{"compound": "Hg₃ZnSeTe₃", "space_group": "Cm", "method": "DFT (PBEsol)", "softest optical mode frequency at q = 0 (negative if unstable) [cm⁻¹]": 17.44}
{"compound": "Au3Cu", "space_group": "I4/mmm", "method": "DFT (PBEsol)", "softest optical mode frequency at q = 0 (negative if unstable) [cm⁻¹]": 81.21}
{"compound": "delta-Ni2Al3", "space_group": "P-3m1", "method": "PET-OMat-S (machine-learned potential)", "softest optical mode frequency at q = 0 (negative if unstable) [cm⁻¹]": 193.1}
{"compound": "Pt₄NbV₃", "space_group": "I4/mmm", "method": "HSE06 hybrid DFT", "softest optical mode frequency at q = 0 (negative if unstable) [cm⁻¹]": 80.47}
{"compound": "La₂InSi", "space_group": "P4/mmm", "method": "DFT (PBEsol)", "softest optical mode frequency at q = 0 (negative if unstable) [cm⁻¹]": 66.52}
{"compound": "GaAl₂B₂N₅", "space_group": "Cm", "system": "+5.4% [001]/[010] shear strain", "method": "HSE06 hybrid DFT", "softest optical mode frequency at q = 0 (negative if unstable) [cm⁻¹]": 181.0}
{"compound": "MgBeGe₂As₄", "space_group": "I4̄", "system": "at the lattice parameters of MgBeSi₂As₄", "method": "DFT (PBEsol)", "softest optical mode frequency at q = 0 (negative if unstable) [cm⁻¹]": 64.70}
{"compound": "Cd4SSe2Te", "space_group": "P3m1", "method": "Stillinger-Weber (force field)", "softest optical mode frequency at q = 0 (negative if unstable) [cm⁻¹]": 44.77}
{"compound": "ScPdGa5", "space_group": "P4/mmm", "method": "DFT (PBEsol)", "softest optical mode frequency at q = 0 (negative if unstable) [cm⁻¹]": 89.01, "e-ph resistivity at 300 K (I ∥ ab) [micro-ohm cm]": 13.10, "c-axis electron-phonon resistivity at 300 K [micro-ohm cm]": 31.89, "λ": 0.487, "conduction-electron mean free path at 300 K [nm]": 7.626}
{"compound": "TiW4", "space_group": "R-3m", "system": "on the lattice of TiTa4", "method": "PET-OMat-S (machine-learned potential)", "softest optical mode frequency at q = 0 (negative if unstable) [cm⁻¹]": 129.5}
{"compound": "CaLiScIn", "space_group": "F4̄3m", "method": "PET-OMAD-S (machine-learned potential)", "softest optical mode frequency at q = 0 (negative if unstable) [cm⁻¹]": 125.3}
{"compound": "Sn4CGe3", "space_group": "P3m1", "method": "PET-OMAD-S (machine-learned potential)", "softest optical mode frequency at q = 0 (negative if unstable) [cm⁻¹]": 31.22}
{"compound": "Bi3SbO2Te4", "space_group": "Cm", "system": "on the lattice of Bi3SbO2Se4", "method": "r2SCAN meta-GGA", "softest optical mode frequency at q = 0 (negative if unstable) [cm⁻¹]": 31.49}
{"compound": "Zr₂Fe₂Al", "space_group": "Immm", "system": "ε_[100] = -1.5%, uniaxial", "method": "r2SCAN meta-GGA", "softest optical mode frequency at q = 0 (negative if unstable) [cm⁻¹]": 132.1}
{"compound": "Zr₂VN₃", "space_group": "Amm2", "method": "DFT (PBEsol)", "softest optical mode frequency at q = 0 (negative if unstable) [cm⁻¹]": 131.6, "λ": 0.600, "conduction-electron mean free path at 300 K [nm]": 2.863}
{"compound": "rhombohedral elemental antimony", "system": "+1.5% isotropic strain within the (101̄0) plane", "method": "HSE06 hybrid DFT", "softest optical mode frequency at q = 0 (negative if unstable) [cm⁻¹]": 125.8}